Calculations on Pb3CrO6 (Cmc21, no. 36) with r2SCAN+rVV10 yield a ΔE_hull of 23 meV per atom, a cohesive energy of the solid of 4.61 eV atom⁻¹, a density of 7.57 g/cm3 and a SOC-corrected formation energy of -1.506 eV atom⁻¹.
Calculations on NaAc4Co3O12 (Im-3) with r2SCAN+U yield a Co 3d partial density of states at the Fermi level per eV per Co atom of 0.21, an Ac 6d partial density of states at the Fermi level per eV per Ac atom of 0.003, an Ac 5f partial density of states at the Fermi level per eV per Ac atom of 0.005 and an O 2p partial density of states at the Fermi level per eV per O atom of 0.084.
With r2SCAN+rVV10, we obtain for PbIn2UCl8 (P2/m) an effective mass of electrons in the [101] direction of 7.6 m_0 and an electron effective mass along b of 29 m_0.
With r²SCAN, we obtain for Sc5Hf3N8 (R-3m, no. 166) a CIE L* of 62, a color coordinate a* of 59, a CIE 1976 b* coordinate of 38 and a C* value in CIELAB color space of 70.
With HSE06, we obtain for YbCdGe (P-62m, no. 189) a computed fundamental gap including spin–orbit effects of 0.00 eV.
With HSE06, we obtain for Ru3(CO)6Cl6·8H2O (P-1) a computed E_g (direct) of 2.44 eV and a computed fundamental gap including spin–orbit effects of 2.38 eV.
With r2SCAN+rVV10, we obtain for BaSrCa2S4 (Imma, no. 74) a mean Bader charge on barium atoms of 1.42 e, a mean Bader charge on strontium atoms of 1.52 e, a mean Bader charge on calcium atoms of 1.53 e and a mean Bader charge on sulfur atoms of -1.50 e.
Calculations on BaAgSn (P63/mmc, no. 194) with r²SCAN yield an imaginary part of the interband dielectric function at 3 eV of 3.9 and an imaginary part of the interband dielectric function at 5 eV of 5.2.
With r2SCAN+rVV10, we obtain for the 121Sb Mössbauer resonance in AmScSb (P4/nmm, no. 129) a δ(Sb) relative to InSb of 1.77 mm/s, a quadrupole coupling eQV_zz at the Sb site of -0.97 mm/s, a principal EFG component V_zz at the Sb site of 2.20 ×10²¹ V/m² and a Sb-site field-gradient asymmetry parameter of 0.00.
With r²SCAN, we obtain for Zr5BiP2 (I4/mcm, no. 140) a principal EFG component V_zz at the Bi site of 13.4 ×10²¹ V/m², a Bi-site field-gradient asymmetry parameter of 0.00, a magnitude of the Bi quadrupole coupling constant of 137 MHz, a highest nuclear quadrupole resonance frequency of bismuth of 22.8 MHz, a principal EFG component V_zz at the P site of 1.73 ×10²¹ V/m² and a P-site field-gradient asymmetry parameter of 0.11.
Calculations on BaCa2Ga (Cmcm) with r²SCAN yield a Ba 5d partial density of states at the Fermi level per eV per Ba atom of 0.15, a Ca 3d partial density of states at the Fermi level per eV per Ca atom of 0.11, a Ga 4s partial density of states at the Fermi level per eV per Ga atom of 0.004 and a Ga 4p partial density of states at the Fermi level per eV per Ga atom of 0.21.
With r²SCAN, we obtain for Mg8RhCu2 (C2/m, no. 12) a shortest Mg–Cu bond length of 2.65 Å and a shortest Mg–Rh bond length of 2.66 Å.
With r²SCAN, we obtain for Sc8CSe3S4 (R-3m) a hyperbolic spectral bandwidth Δ(ħω) of 0.00 eV and a mean imaginary part of the interband dielectric function from 800 to 2500 nm of 19.
Calculations on PdSnP (P21/c, no. 14) with r²SCAN yield a Pd 4d partial density of states at the Fermi level per eV per Pd atom of 0.089, a Sn 5s partial density of states at the Fermi level per eV per Sn atom of 0.021, a Sn 5p partial density of states at the Fermi level per eV per Sn atom of 0.099 and a P 3p partial density of states at the Fermi level per eV per P atom of 0.18.
With r2SCAN shifted to the HSE06 gap with spin–orbit coupling, we obtain for Rb2YScTe4 (P2/m, no. 10) a static index of refraction (electronic only) of 2.54, an electronic dielectric constant of 6.47, a n at 589 nm of 3.05, a birefringence Δn at long wavelengths of 0.196, a Δn at 589 nm of 0.558 and an E_onset (direct absorption, α = 1/μm) of 2.09 eV.
With r²SCAN, we obtain for Mg4Rh (I4/m, no. 87) a 16 component of the elastic stiffness tensor in Voigt notation of 23.6 GPa.